Relaxed structures from a DFT study of Pb on Zn's site in ZnS (F-43m)

They can include metastable forms and reference structures, such as a clean host or a free molecule. Learned potentials proposed many of the starting structures, and made any amorphous part.

A periodic cell (PbS108Zn107, charge +1, net moment 1 μB), relaxed in HSE06:
216
Lattice="0 16.1704 0 -16.1704 0 0 0 0 16.1704" pbc="T T T"
Zn -10.765 0 0
Zn -5.406 0 0
Pb -0.001 -0.001 0.001
Zn -8.085 2.699 0
Zn -2.776 2.776 0.029
Zn -5.415 5.415 0.005
Zn 0 5.406 0
Zn -13.471 8.085 0
Zn -8.085 8.085 0
Zn -2.699 8.085 0
Zn -10.755 10.756 0.006
Zn 0 10.765 0
Zn -13.394 13.395 0.029
Zn -8.085 13.471 0
S -9.431 1.349 1.348
S -4.049 1.35 1.349
S -6.741 4.046 1.348
S -1.349 4.05 1.349
S -14.822 6.74 1.348
S -4.045 6.741 1.348
S -12.125 9.43 1.348
S -1.348 9.432 1.348
S -14.821 12.121 1.349
S -9.429 12.125 1.348
S -12.121 14.821 1.349
S -6.739 14.822 1.348
S -12.092 4.079 1.361
S -9.424 6.747 1.354
S -6.747 9.424 1.354
S -4.079 12.092 1.362
S -14.658 1.512 1.511
S -1.513 14.657 1.513
Zn -8.085 0 2.699
Zn -10.761 2.703 2.702
Zn -5.405 2.705 2.705
Zn -13.468 5.409 2.702
Zn -8.084 5.395 2.701
Zn -2.705 5.405 2.705
Zn -10.776 8.087 2.701
Zn -5.395 8.084 2.701
Zn 0 8.085 2.699
Zn -13.465 10.766 2.705
Zn -8.087 10.776 2.701
Zn -2.703 10.761 2.702
Zn -10.766 13.466 2.705
Zn -5.409 13.468 2.702
Zn -2.776 0.03 2.776
Zn -0.029 2.776 2.776
Zn -16.141 13.394 2.776
Zn -13.394 16.141 2.776
S -6.741 1.349 4.045
S -1.349 1.35 4.049
S -9.426 4.049 4.049
S -4.043 4.043 4.043
S -12.121 6.744 4.049
S -6.738 6.738 4.046
S -1.348 6.742 4.045
S -14.822 9.429 4.045
S -9.433 9.433 4.046
S -4.049 9.427 4.049
S -12.127 12.128 4.043
S -6.744 12.122 4.049
S -14.821 14.821 4.049
S -9.429 14.822 4.045
S -12.091 1.362 4.078
S -14.808 4.079 4.078
S -1.362 12.092 4.079
S -4.079 14.809 4.079
Zn -5.415 0.006 5.415
Zn 0 0 5.405
Zn -13.468 2.703 5.409
Zn -8.084 2.701 5.395
Zn -2.705 2.705 5.404
Zn -10.776 5.395 5.395
Zn -5.393 5.393 5.393
Zn -0.006 5.415 5.415
Zn -13.47 8.087 5.395
Zn -8.085 8.085 5.393
Zn -2.701 8.084 5.395
Zn -16.164 10.755 5.415
Zn -10.777 10.778 5.393
Zn -5.395 10.776 5.395
Zn -13.465 13.466 5.404
Zn -8.087 13.47 5.395
Zn -2.702 13.468 5.409
Zn -10.755 16.165 5.415
S -14.822 1.349 6.739
S -4.045 1.349 6.741
S -9.424 1.354 6.746
S -12.121 4.049 6.743
S -6.738 4.046 6.737
S -1.348 4.046 6.741
S -14.816 6.747 6.746
S -9.431 6.74 6.739
S -4.046 6.738 6.737
S -12.124 9.433 6.737
S -6.739 9.431 6.739
S -1.354 9.424 6.746
S -14.822 12.125 6.741
S -9.433 12.125 6.737
S -4.049 12.122 6.744
S -12.125 14.822 6.741
S -6.747 14.817 6.746
S -1.348 14.822 6.739
Zn -13.471 0 8.085
Zn -8.085 0 8.085
Zn -2.699 0 8.085
Zn -10.776 2.701 8.086
Zn -5.395 2.701 8.084
Zn 0 2.699 8.085
Zn -13.47 5.395 8.086
Zn -8.085 5.393 8.085
Zn -2.701 5.395 8.084
Zn -10.777 8.085 8.085
Zn -5.393 8.085 8.085
Zn 0 8.085 8.085
Zn -13.47 10.776 8.084
Zn -8.085 10.778 8.085
Zn -2.701 10.776 8.087
Zn -10.776 13.47 8.084
Zn -5.395 13.47 8.087
Zn 0 13.471 8.085
S -12.125 1.349 9.429
S -1.348 1.349 9.431
S -6.746 1.354 9.424
S -14.822 4.046 9.429
S -9.433 4.046 9.432
S -4.049 4.049 9.426
S -12.124 6.738 9.432
S -6.739 6.74 9.431
S -1.354 6.747 9.424
S -14.816 9.424 9.424
S -9.431 9.431 9.431
S -4.046 9.433 9.433
S -12.121 12.122 9.426
S -6.738 12.125 9.433
S -1.348 12.125 9.429
S -14.822 14.822 9.431
S -9.424 14.817 9.424
S -4.045 14.822 9.429
Zn -10.755 0.006 10.755
Zn 0 0 10.765
Zn -13.465 2.705 10.766
Zn -8.087 2.701 10.775
Zn -2.702 2.703 10.761
Zn -16.164 5.415 10.755
Zn -10.777 5.393 10.777
Zn -5.395 5.395 10.775
Zn -13.47 8.084 10.775
Zn -8.085 8.085 10.777
Zn -2.701 8.087 10.776
Zn -10.776 10.776 10.775
Zn -5.393 10.778 10.777
Zn -0.006 10.756 10.755
Zn -13.468 13.468 10.761
Zn -8.084 13.47 10.776
Zn -2.705 13.466 10.766
Zn -5.415 16.165 10.755
S -14.821 1.35 12.12
S -9.429 1.349 12.124
S -4.079 1.362 12.091
S -12.127 4.043 12.127
S -6.744 4.049 12.121
S -1.362 4.079 12.091
S -14.822 6.742 12.124
S -9.433 6.738 12.124
S -4.049 6.744 12.121
S -12.121 9.427 12.121
S -6.738 9.433 12.124
S -1.348 9.43 12.125
S -14.808 12.092 12.091
S -9.426 12.122 12.121
S -4.043 12.128 12.127
S -12.092 14.809 12.091
S -6.741 14.822 12.125
S -1.349 14.821 12.121
Zn -13.395 0.03 13.394
Zn -16.14 2.776 13.394
Zn -0.029 13.395 13.394
Zn -2.776 16.141 13.394
Zn -8.085 0 13.471
Zn -10.766 2.705 13.465
Zn -5.409 2.703 13.468
Zn -13.465 5.405 13.465
Zn -8.087 5.395 13.469
Zn -2.702 5.409 13.468
Zn -10.776 8.084 13.469
Zn -5.395 8.087 13.47
Zn 0 8.085 13.471
Zn -13.468 10.762 13.468
Zn -8.084 10.776 13.469
Zn -2.705 10.766 13.465
Zn -10.761 13.468 13.468
Zn -5.404 13.466 13.465
S -1.512 1.513 14.658
S -14.658 14.659 14.658
S -12.12 1.35 14.821
S -6.739 1.349 14.822
S -9.429 4.046 14.822
S -14.821 4.05 14.821
S -4.079 4.079 14.808
S -12.125 6.742 14.822
S -6.746 6.747 14.816
S -1.348 6.74 14.822
S -14.822 9.432 14.822
S -9.424 9.424 14.816
S -4.045 9.43 14.822
S -12.091 12.092 14.808
S -6.741 12.125 14.822
S -1.349 12.121 14.821
S -9.431 14.822 14.822
S -4.049 14.821 14.821
Zn -13.395 2.776 16.14
Zn -2.776 13.394 16.14
Zn -10.755 5.415 16.164
Zn -5.415 10.755 16.164
